beta-Ga2O3 (C2/m), Be on Ga's site next to Ti on Ga's site by PBE0 (remark: the host may rearrange around Be_Ga–Ti_Ga(+2)) → binding energy E_b (positive = bound) for (Be_Ga–Ti_Ga)^{2+} formed from Be_Ga^{+} + Ti_Ga^{+} -0.17 eV